ZrMnSb2 (P-3m1) by r2SCAN -> mean interband ε2 from 800 to 2500 nm 18
CuNi<sub>8</sub>Sc<sub>3</sub> (No. 160) by r2SCAN -> mean interband ε2 from 800 to 2500 nm 54
Ru<sub>4</sub>NbZr<sub>5</sub> (No. 123) by r2SCAN -> mean interband ε2 from 800 to 2500 nm 39
Mg3IrBi (Pmma) by r2SCAN -> mean interband ε2 from 800 to 2500 nm 17
GaCuAu<sub>2</sub> (No. 38) by r2SCAN -> mean interband ε2 from 800 to 2500 nm 32
GaV<sub>3</sub> (No. 123) by r2SCAN -> mean interband ε2 from 800 to 2500 nm 38
TaNb2Ir (Ama2) by r2SCAN -> mean interband ε2 from 800 to 2500 nm 58
Ti<sub>6</sub>P<sub>2</sub>N (No. 12) by r2SCAN -> mean interband ε2 from 800 to 2500 nm 33